DD-r²SCAN run on rhombohedral AlLaO3 (space group R-3c), Sr-for-La substitution (Sr_La), lowest-energy configuration for each charge state (remark: rough, as the host's stress is far from linear; not checked against measurements) finished: pressure coefficient of ε(0/-1) − E_V = -4 meV/GPa, d[E_C − ε(0/-1)]/dP = -5 meV/GPa